First-principles data

[harmonic transition-state theory on optB88-vdW//rev-vdW-DF2] SiH2(a) → SiH(a) + H(a) on the Mo(321) facet (remark: the same calculation in rev-vdW-DF2 missed its lab check on barriers; the saddle is mainly another motion than the bond's breaking): log10 of the forward rate constant in s⁻¹ (200 °C) = 10.9, log10 of the forward rate constant in s⁻¹ (300 °C) = 11.3, log10 of the forward rate constant in s⁻¹ (400 °C) = 11.5, log10 of the backward rate constant in s⁻¹ (300 °C, per site at unit coverages) = 6.7
[r2SCAN on r2SCAN+rVV10 geometries] (OH + H)/Si(100)-(2×1) (one pair per dimer, all OH on one side of the row), Cl atom (bonded to Al; one of 3 alike) of intact adsorbed AlCl3, adsorbed at an areal density of 0.85/nm²: Bader charge of Cl (ground state) = -0.81 e, Bader charge of Cl (with the core hole, counting its charge) = 0.00 e, adsorbate's gain of Bader electrons with the core hole (which overstates the charge transfer) = 0.09, range of the initial-state Cl 2p3/2 shifts over the like atoms (highest less lowest) = 0.31 eV
[r2SCAN+rVV10] α-cristobalite SiO2(101) with 4.9 single silanols per nm², etch step (*O)3SiF + CH3F(g) → (*O)2SiF2 + *OCH3 (CH3F breaking the Si-O back bond), 1.63 nm² cell (remark: not checked against measurements): adsorption energy before reaction (negative if bound) = -0.46 eV, reaction energy (from the separated reactants to the product) = 0.13 eV
[PBEsol + Boltzmann transport with electron-phonon scattering] potarite (HgPd) (P4/mmm, tetragonal) (remark: the same calculation in r2SCAN missed its lab check): phonon-limited resistivity at 295 K (along a) = 4.67 μΩ cm, phonon-limited resistivity at 295 K (along c) = 2.51 μΩ cm, phonon-limited resistivity at 295 K (from the conductivity's mean over directions) = 3.63 μΩ cm, electron mean free path at 295 K, as ρλ over the phonon-limited resistivity = 33.0 nm
[HSE06 + one-dimensional multiphonon theory] GaInO4Zn (P2/m, monoclinic), N_O, cation-ordered model, O sublattice site surrounded by 2 Ga + 2 Zn at 2.03 Å on average, spin moment 2 μB at charge +1 and 1 μB at charge 0, higher-energy local minimum at charge +1 (remark: one charge is never the lowest (negative U); from an extrapolated curve; near or past the s-wave limit, so it only shows fast capture; such values missed their lab check badly, and real capture can be far faster): direct multiphonon capture cross-section at 300 K (hole capture at charge 0) = 2.2e-15 cm², direct multiphonon capture cross-section at 150 K (hole capture at charge 0) = 2e-15 cm², direct multiphonon capture cross-section at 450 K (hole capture at charge 0) = 2.4e-15 cm², direct multiphonon capture coefficient at 300 K (hole capture at charge 0) = 1.8e-08 cm³/s, activation energy of the capture cross-section near 300 K (hole capture at charge 0) = 0.01 eV
[r2SCAN] a-InZnO (In:Zn = 1:2), O atom (bonded to 1 In and 3 Zn; 3.88 Å from the defect) at an O vacancy (charge +2; the missing O was bonded to 3 In and 2 Zn; nearest metals Zn at 2.2 Å, In at 2.4 Å, In at 2.4 Å, Zn at 2.4 Å and In at 2.6 Å) (remark: not checked against measurements; a learned potential made the glass; without the cell's charged background, about 0.2 eV higher per unit of positive charge; with the core hole its sign may differ): initial-state O 1s binding-energy shift (relative to its element's mean in the defect-free film) = 0.57 eV, initial-state O 1s binding-energy shift (relative to the same atom without the defect) = 0.11 eV
[r2SCAN] Hf0.5Zr0.5O2:Ga (Pca2₁, 6.25% cation-site substitution, 1.56% of O sites vacant for charge balance), zero stress, single Hf15Zr15Ga2O63 SQS, single domain, axis 1 ∥ long axis, axis 3 ∥ P (fluorite reference) (remark: not checked against measurements): piezoelectric constant e33 = -1.14 C/m², piezoelectric constant e31 = -1.86 C/m², piezoelectric constant e32 = -1.61 C/m², piezoelectric constant e15 = -0.31 C/m², piezoelectric constant e24 = 0.88 C/m²
[LAK on r2SCAN geometries] a-InGaO (In:Ga = 3:1), O atom (bonded to 2 In and 1 Ga at 1.82 to 2.28 Å), sample 3, generated by quenching, no defect introduced (remark: such values missed their lab check; a learned potential made the glass): quadrupole coupling C_Q of ¹⁷O = 1.48 MHz
[RPBE ΔSCF on r2SCAN+rVV10 geometries] pristine Rh(111), F atom (bonded to C; one of 2 alike) of intact adsorbed CF2, adsorbed at an areal density of 1.01/nm² (remark: not checked against measurements): core-level F 1s binding-energy shift (relative to F bonded to C in gaseous CF2, after adding the adsorbate-free surface's work function) = -4.88 eV
[r2SCAN] Si2Ti (Fddd, orthorhombic), dissolved Mg, element-rich limits at μi = μi(pure element) or where a vacancy formation energy reaches zero, other compounds neglected (remark: not checked against measurements; a lower, disordered structure isn't counted; this route is in doubt): equilibrium activation energy of diffusion as an interstitial, from its most stable site (Ti-rich) = 3.49 eV, equilibrium activation energy of diffusion as an interstitial, from its most stable site (Si-rich) = 2.79 eV
[r2SCAN] fluorine incorporated in place of oxygen in an amorphous oxide of In, Ga and Zn in the atomic ratio 3:2:1, O site, pre-defect bonds 1.86/1.95 Å to Ga and 2.15 Å to In, EF = EC, vs. ½F2 and ½O2 (remark: a learned potential made the glass; not checked against measurements; one site in one model): formation energy (charge -1) = 1.07 eV
[optB86b-vdW on r2SCAN geometries] NbC (Fm-3m), Ru migration by the vacancy mechanism, on Nb's site, paired with a vacancy of Nb, rich limits set by the pure elements or spontaneous vacancies, ignoring other compounds (remark: the same calculation in r2SCAN missed its lab check; diffusion in real samples may be far faster): activation energy of diffusion with equilibrium vacancies (Nb-rich) = 7.73 eV, activation energy of diffusion with equilibrium vacancies (C-rich) = 7.61 eV
[r2SCAN] In2O3:Al (Ia-3, [Al] = 9.5×10²⁰ cm⁻³, 3.12% of In sites), charge-neutral periodic doping, site bonded to 6 oxygen atoms, cell fixed to the undoped r2SCAN lattice, dopant site symmetry -3, no spin-orbit interaction (remark: the same calculation in HSE06 missed its lab check; another form is close in energy, and other methods may prefer it): computed change in the band gap on doping (between the host-like band edges) = -0.002 eV
[HISS] monoclinic HfO2 (P2_1/c, monoclinic), V_Hf, M_tot = 1 μ_B at q = -1, M_tot = 0 μ_B at q = -2, metastable state at q = -1 (remark: one charge is never the lowest (negative U); such values missed their lab check): relaxation energy (charge -1, from the geometry of charge -2) = 1.67 eV, Huang Rhys factor (charge -1, from the geometry of charge -2) = 48, effective phonon energy (charge -1, along the -1/-2 configuration coordinate) = 31 meV, relaxation energy (charge -2, from the geometry of charge -1) = 1.72 eV, Huang Rhys factor (charge -2, from the geometry of charge -1) = 49, effective phonon energy (charge -2, along the -1/-2 configuration coordinate) = 32 meV
[ωB97M-V/C-PCM//B3LYP-D4] Si–N bond cleavage by aqueous HF2⁻ in the silicon nitride cluster model Si(NHSiH3)(OH)2-NHSiH3, 3 additional explicit water molecules, 1 M etchant, associative pathway, not the lowest path found (remark: this method missed its lab check; ωB97M-V's Si-N barriers are far below those from measured etch rates): Gibbs energy barrier at 25 °C (largest rise from the reactants or any minimum reached first) = 57.6 kJ/mol
[r2SCAN] Mn segregant at the Ta-terminated Mo(110)/WC-type TaN(0001) coincidence interface, substitutional at the most loosely packed Mo site, 1.05 nm² per solute, 15:14 supercell matching, rotation 0.4°, in-plane strain in TaN of 1.4% and -0.7% (remark: not checked against measurements; an idealized interface, with no sites tried inside the TaN): segregation energy from a substitutional site in bulk Mo (negative if bound) = 0.04 eV
[scalar-relativistic r2SCAN] isolated system of one neutral nitrogen atom and one neutral osmium atom, collision: head-on, energy: CM frame, electronic state: lowest found (remark: not checked against measurements; lacks spin-orbit coupling, which matters here): distance of closest approach (at 1 eV) = 1.283 Å, distance of closest approach (at 3 eV) = 1.250 Å, distance of closest approach (at 10 eV) = 1.168 Å, distance of closest approach (at 30 eV) = 1.036 Å, distance of closest approach (at 100 eV) = 0.847 Å
[PBEsol] t-HfO2:Ca (P42/nmc) with 9.38% Ca on the cation sublattice and 4.69% charge-compensating V_O on the O sublattice, fully relaxed, single Hf29Ca3O61 SQS (remark: not checked against measurements; the tetragonal cell is distorted, and is tetragonal only on average; nearer to cubic than to tetragonal): shortest edge of the pseudocubic cell = 5.093 Å, middle edge of the pseudocubic cell = 5.101 Å, longest edge of the pseudocubic cell = 5.105 Å
[r2SCAN+rVV10] single oxygen atom on a pristine suspended single-layer 1H-MoS2 membrane (remark: barely checked against measurements): binding energy (at its deepest site, against the free atom, positive if bound) = 3.38 eV, energy relative to ½ O2 (at its deepest site) = -0.58 eV
[r2SCAN+rVV10] BH3/Cu(111), clean surface, not dissociated, surface concentration 1.14E14 cm-2: shortest bond from adsorbate B to surface Cu = 2.11 Å, shortest bond from adsorbate H to surface Cu = 1.86 Å, largest change in B-H bond length on adsorption = 0.053 Å
[transition-state theory on ωB97M-V//r2SCAN+rVV10] otherwise H-covered Si(001)-2×1, reaction SiCl4(g) → SiCl3* + Cl* (dissociative adsorption; SiCl3 goes to the Ge atom and Cl to the Si atom) at the two atoms of one dimer (bare Si and bare Ge), 2.36 nm² cell (remark: r2SCAN+rVV10 missed its lab check on barriers): log10 of the rate constant of crossing the barrier in s⁻¹ (from the adsorbed state, 800 °C) = 10.0, log10 of the rate constant of crossing the barrier in s⁻¹ (from the adsorbed state, 1000 °C) = 10.3
[r2SCAN] Mg/Ti co-substituted GaN in the layered hexagonal phase, kept flat, with cation-site fractions of 16.7% and 16.7%, respectively, fully relaxed, single Ga32Mg8Ti8N48 SQS (remark: not checked against measurements): energy relative to the wurtzite phase = 259.6 meV per formula unit
[B3LYP-D4/C-PCM] first transition state in the aqueous cleavage of the Si-C bond of SiF3-CH3 (a cluster model of a low-k organosilicate) by acid hydrolysis with H3O⁺, 4 further explicit waters, etchant at 1 mol/L, associative path; at this point: Si-O forms and H transfer: Si-C distance (bond to the leaving group) = 1.851 Å, magnitude of the imaginary frequency = 460 cm-1, Si-O distance (forming bond) = 1.933 Å, angle between the forming bond and the bond to the leaving group = 91 degrees
[RPBE on rescaled r2SCAN geometries] Al (Fm-3m), free-standing 0.69 nm thick (111) film, 3 atomic layers, with 7.3 O atoms/nm² adsorbed in an ordered layer on the top face: density of states at the Fermi level (per atom of the conductor) = 0.396 states/(eV atom)